Q: What does PBEsol give for Hf on B's site in zinc-blende BP (F-43m) (charge +1, Hf relaxed off the site) (remark: from a small supercell, whose images affect the defect strongly)?
A: The on-site force constant of Hf along the softest direction is 9.6 eV/Å², the on-site IFC of Hf (intermediate axis) is 29.4 eV/Å² and the Hf self-force constant along the stiffest principal axis is 29.4 eV/Å².

Q: What does PBEsol ΔSCF on r2SCAN+rVV10 geometries give for a Cl atom (bonded to Si; accepting an H bond from O) of intact adsorbed Si(nPr)Cl3 on hydroxylated m-HfO2(-111) with terminal and bridging OH coverages of 2.3 and 2.3 nm⁻² (coverage 0.76 per nm²) (remark: not checked against measurements; at best metastable, as a reacted form is lower)?
A: The core-level Cl 2p3/2 binding-energy shift (relative to Cl bonded to Si in gaseous Si(nPr)Cl3) is -2.07 eV.

Q: What does PBEsol give for the (11-20) 180° domain boundary of R3c LiTaO3 (the Y wall, at -3% biaxial strain across the polar axis) (remark: not checked against measurements)?
A: The domain wall energy per unit area is 84.6 mJ/m², the activation energy per unit area for moving the entire domain wall one step is 45.0 mJ/m² and the polarisation difference between the two domains separated by the wall is 134.0 μC/cm2.

Task: estimate the B3LYP-D4/C-PCM with 12 explicit outer waters result for aqueous-phase [Ti(C2H3O2)(OH)3(H2O)] (octahedral, singlet, ligand bound by 2 carboxyl O; ligand, in any protonation state: acetate).
Answer: mean titanium–carboxyl oxygen bond length 2.212 Å, mean bond length ⟨Ti–OH⟩ 1.828 Å, mean titanium–oxygen distance for inner-sphere water ligands 2.149 Å, no. of H-bonds donated to outer H₂O 5 and count of accepted hydrogen bonds from outer-sphere water 5

Task: estimate the PBEsol on rescaled r2SCAN geometries result for (111) cleavage with S replacing Cu atoms at the fracture plane in Cu (Fm-3m, #225) (4.52 S per nm² or 1 per 4 primitive cells of the plane, neutral cell, cut between atomic planes 2.06 Å apart) (remark: not checked against measurements).
Answer: change in rigid work of separation per S atom relative to the pure crystal -1.26 eV, peak cohesive stress in unrelaxed cleavage, approximated by the stress at r2SCAN's peak-stress opening 17.5 GPa and relative shift of the maximum traction from the pure-crystal value, estimated at the opening of maximum traction in r2SCAN -26.2 %

Task: estimate the r2SCAN result for a Zn atom (bonded to 5 O; 3.57 Å from the defect) at an O vacancy holding one H (charge -1; as H on metal; the missing O was bonded to 2 In and 1 Zn; nearest metals In at 2.0 Å, In at 2.1 Å, Zn at 2.7 Å, Zn at 3.5 Å and In at 3.6 Å) in a-InGaZnO4 (low density, 5.53 g/cc) (remark: such values missed their lab check; a learned potential made the glass; it may ionize in a larger cell; metals trap two of the electrons, and in HSE06 such forms are almost never as stable as charge +1).
Answer: C_Q (e²qQ/h) of ⁶⁷Zn -17.5 MHz and asymmetry parameter η of the electric field gradient tensor 0.37

Task: estimate the r2SCAN result for wurtzite GaN with B on 16.7% of the cation sites ((0001) film at 0% biaxial strain, one quasi-random Ga40B8N48 cell) (remark: not checked against measurements).
Answer: unit-cell parameter a 3.076 Å and unit-cell edge c 5.051 Å

Task: estimate the optB88-vdW//rev-vdW-DF2 result for the reaction Al(acac)(CH3)* → Al(acac)* + CH3* on Ni(111) (acac: acetylacetonate) (remark: this method puts whole depositions too far uphill).
Answer: ΔE_rxn (species adsorbed separately) 0.08 eV

Q: What does HSE06 + Boltzmann transport with a constant mean free path give for Ni3P (I-4) (r2SCAN structure) (remark: the same calculation in r2SCAN missed its lab check; so anisotropic that a polycrystal's value can lie far from the mean)?
A: The initial slope dρ_H/dB of the ordinary Hall resistivity for B ∥ a at 295 K (negative if electron-like) is 0.085 ×10⁻¹⁰ m³/C, the low-field ordinary Hall coefficient R_H at 295 K for B ∥ c is 0.562 ×10⁻¹⁰ m³/C and the low-field ordinary Hall constant at 295 K, averaged over field directions (positive if hole-like) is 0.244 ×10⁻¹⁰ m³/C.

Task: estimate the HSE06-D3(BJ)//r2SCAN+rVV10 result for the reaction Al* + 3 CH3OH(g) → Al vacancy holding 3 H + Al(OCH3)3(g) at a top Al atom (originally bonded to 3 O) on α-Al2O3 (0001), clean surface (1.37 nm² cell) (remark: r2SCAN+rVV10 missed its lab check on which materials etch).
Answer: overall ΔE per removed atom -0.18 eV

Q: What does PBE0-D3(BJ)//ωB97X-D3(BJ) give for the gas-phase dissociative electron attachment e⁻ + IrCl3Br → IrCl2Br⁻ + Cl (remark: not checked against measurements; a ground state's spin is unsure)?
A: The thermochemical threshold at 0 K is -0.94 eV.

Q: What does rev-vdW-DF2 give for the reaction cyclo[CH(O)CH2CHCHCHCH]* → cyclo[CH(O)CHCHCHCHCH]* + H* on Rh(111) (remark: this method missed its lab check; the saddle is mainly another motion than the bond's breaking)?
A: The barrier height from the adsorbed reactant to the transition state is 0.41 eV.

Q: What does r2SCAN+rVV10 give for AlMe2Cl adsorbed on Si(111), with one OH on each top Si atom (coverage 0.87 per nm², intact) (remark: not checked against measurements; an idealized termination)?
A: The adsorption energy relative to ½ [AlMe2Cl]2 is -0.85 eV.

Task: estimate the LDA result for wurtzite GaN containing 16.7 at.% scandium relative to total cations ((0001) film at -1% biaxial strain, one quasi-random Ga40Sc8N48 cell, single domain) (remark: not checked against measurements).
Answer: stiffness tensor element c11 331 GPa, stiffness tensor element c12 155 GPa, stiffness tensor element c13 125 GPa, stiffness tensor element c33 336 GPa and stiffness tensor element c44 79 GPa

Q: What does r2SCAN+rVV10 with PBEsol's Born charges and ε∞ give for rutile TiO2 with 1 Hf for Ti in 8 formula units ((101) film clamped to the lattice of SnO2, space group P1, the ideal rutile cell's axes, single domain at 0 K and fixed strain) (remark: this method missed its lab check; for one orientation of the dopants; the cell is polar, so this may be a frozen ferroelectric's response; undoped rutile TiO2 comes out much too soft)?
A: The Tr(ε_static)/3 is 127, the zero-frequency dielectric constant for E ⊥ film plane is 143, the static dielectric constant along a is 97.1, the b-axis static k value is 103 and the static dielectric constant along c is 182.

Q: What does CCSD(T)//ωB97X-D3(BJ) give for the gas-phase dissociative ionization e⁻ + SiF2I → SiFI + F⁺ + 2 e⁻ (remark: not checked against measurements)?
A: The thermochemical threshold at 0 K is 21.99 eV.

Task: estimate the PBEsol result for LaCu2 (P6/mmm) (remark: not checked against measurements).
Answer: areal ballistic conductance for transport normal to the (0001) plane 0.514 ×10¹⁵ S/m², areal ballistic conductance for transport normal to the (10-10) plane 0.717 ×10¹⁵ S/m², areal ballistic conductance for transport normal to the (11-20) plane 0.743 ×10¹⁵ S/m², areal ballistic conductance for transport normal to the (10-11) plane 0.663 ×10¹⁵ S/m² and ⟨G/A⟩ in the ballistic limit, averaged over all plane normals 0.682 ×10¹⁵ S/m²

Q: What does ωB97X-D3(BJ) give for gaseous SiMe3(OMe) (name: methoxytrimethylsilane)?
A: The max. bond angle C-Si-O is 110 degrees.

Task: estimate the HSE06 on r2SCAN geometries result for the nearest metal to an H on metal at an O vacancy holding one H (charge +1) in amorphous GaZnO_x (Ga/Zn = 5/1) (remark: such values missed their lab check; a learned potential made the glass; some sites include a lasting rearrangement of the glass).
Answer: magnitude of the ⁷¹Ga quadrupole coupling constant C_Q, averaged over 6 sites where the metal is Ga 21.2 MHz, magnitude of the weakest ⁷¹Ga NMR quadrupolar coupling C_Q among 6 such Ga sites 12.9 MHz, maximum absolute ⁷¹Ga quadrupolar coupling constant C_Q among 6 sites where that atom is Ga 28.1 MHz and 1σ spread of the ⁷¹Ga NQCC (C_Q, absolute value) across 6 Ga-occupied sites 6.0 MHz

Task: estimate the r2SCAN result for the (100) twin boundary of monoclinic ZrO2.
Answer: radius of the largest sphere that contains no nucleus 2.05 Å

Q: What does PBEsol give for the band of the C-H stretch of CH bonded to two C and Ru (the higher in wavenumber of 2 such; 3 modes per cell) at the reacting site after the step aniline → NHPh* + H* (aniline dissociates at a bond to H) on bare Ru(0001) (1.0 nm² cell) (remark: not checked against measurements; the product may have lower forms)?
A: The IR intensity per cell with the field normal to the surface is 0.1 km/mol.

Q: What does r2SCAN+rVV10 give for a 5-layer stack of GaS in AbbA CaaC AbbA CaaC AbbA stacking (sites lettered from the bottom, anions in capitals) (remark: not checked against measurements)?
A: The V_2 − V_1 (mean electrostatic potential at each layer's atoms, layers numbered from the bottom) is 16.9 mV, the Δn_e transferred upwards from layer 1 to layer 2 is -0.54 ×10¹² cm⁻², the V_3 − V_2 (mean electrostatic potential at each layer's atoms, layers numbered from the bottom) is -10.8 mV, the Δn_e transferred upwards from layer 2 to layer 3 is 0.54 ×10¹² cm⁻², the V_4 − V_3 (mean electrostatic potential at each layer's atoms, layers numbered from the bottom) is 10.8 mV and the Δn_e transferred upwards from layer 3 to layer 4 is -0.54 ×10¹² cm⁻².

Task: estimate the PBEsol result for O atoms dispersed at random in the lattice interstices of Al1 Ir1 (Pm-3m, #221) (6.1 per 100 lattice sites) (remark: a cell changed shape, which a film might not allow; not fully relaxed).
Answer: DOS at E_F 0.24 states/(eV atom)

Q: What does HSE06//r2SCAN+rVV10 give for the reaction O(surface) + 2 HBr(g) → 2 Br(surface) + H2O(g) on initially clean bixbyite In2O3(111) with 5.1 O atoms per nm² each replaced by 2 Br (1.78 nm² cell) (remark: not checked against measurements; a rebuilt layer, which a real surface needn't reach)?
A: The average reaction energy from zero to this coverage is -1.91 eV and the mean differential reaction energy over the coverage step from 3.4 per nm² to this coverage is -1.07 eV.

Task: estimate the r2SCAN+rVV10//rev-vdW-DF2 result for NH3* → NH2* + H* on the Mo/N-terminated β-Mo2N(001) surface (remark: the same calculation in rev-vdW-DF2 missed its lab check).
Answer: transition-state energy referenced to the vapour-phase reactant -0.19 eV

Q: What does optB88-vdW//r2SCAN+rVV10 give for the reaction ZnEt2 → ZnEt* + Et* (ZnEt2 = diethylzinc) at a full inhibitor layer of (dimethylamino)trimethylsilane (bound by SiMe3(NMe2) → SiC5H14N* + ½ H2; 2.0 per nm²) on Mo(110) (clean surface) (1.54 nm² cell) (remark: not checked against measurements; the inhibitors move aside, over an unknown barrier)?
A: The reaction energy from the separated reactants to the adsorbed products is -1.66 eV.

Q: What does RPBE on rescaled rev-vdW-DF2 geometries give for P absorbed interstitially just under the Al-terminated (001) surface of CuAl2 (θ phase) (1.4 P atoms/nm², most stable site 2.15 to 4.3 Å deep) (remark: the same calculation in rev-vdW-DF2 missed its lab check on pure metals; a whole plane shifted sideways, so it may depend on the slab's size; metastable, as a structure with a displaced host atom lies lower)?
A: The solution energy of phosphorus with respect to gaseous PH3 less 3/2 H2 (exothermic negative) is 1.60 eV and the energy with respect to surface-adsorbed P is 2.74 eV.

Task: estimate the r2SCAN result for C on N's site next to P on Si's site in β-Si3N4 (P63/m) (charge 0, on the N site with 3 Si at 1.73 to 1.74 Å) (remark: such values missed their lab check).
Answer: initial-state Si 2p core-level binding energy shift relative to the pristine crystal for an atom 3.6 Å from the defect center 0.19 eV and initial-state N 1s core-level binding energy shift relative to the pristine crystal for an atom 3.7 Å from the defect center -0.13 eV

Task: estimate the HSE06 result for a Si dangling bond (backed by one Ge, one O and one Si) near the interface of HfO2/SiO2 on Si0.5Ge0.5(001) strained to Si (0.7 Å into the Si0.5Ge0.5 from interface 1, the upper (001) face of Si0.5Ge0.5 against SiO2, total charge 0, reaction: Si• + H2O → Si-OH + H) (remark: one path at one site in one model; the released atom ends up bonded, not free; not checked against measurements).
Answer: transition-state energy relative to the isolated neutral dangling bond and gas-phase H2O 0.56 eV

Task: estimate the harmonic transition-state theory on r2SCAN+rVV10//rev-vdW-DF2 result for loss of one F atom from adsorbed MoF2 to the surface, forming MoF* and F*, on Si-terminated Mo3Si(110) (remark: the same calculation in rev-vdW-DF2 missed its lab check on barriers).
Answer: log10 of the forward rate coefficient in s⁻¹ at 200 °C 11.5, log10 of the forward rate coefficient in s⁻¹ at 300 °C 11.6, log10 of the forward rate coefficient in s⁻¹ at 400 °C 11.7 and log10 of the reverse rate coefficient in s⁻¹ per surface site at 300 °C, for unit coverages of the reacting species 7.1

Q: What does ωB97M-V//r2SCAN+rVV10 with a CCSD(T) cluster correction give for the reaction H* + H* → H2(g) (recombinative desorption) at the two atoms of one dimer (Ge-H and Ge-H) on chlorine-passivated (2×1) reconstruction of the silicon (001) surface, outside the reaction site (2.36 nm² cell) (remark: not checked against measurements)?
A: The reaction energy to the separated products is 1.63 eV, the reaction energy with products still adsorbed is 1.52 eV and the desorption energy of the gaseous product is 0.11 eV.

Q: What does PBEsol give for the band of the antisymmetric Al-N stretch of N bonded to two Al and Mo (mixed with the skeletal bend at Mo bonded to Cl, N and two O; one mode per cell) at the reacting site after the step MoO2Cl2 → MoO2Cl* + Cl* on bare AlN(10-10) (0.9 nm² cell) (remark: the product may have lower forms)?
A: The bond length averaged over the stretching bonds is 1.894 Å.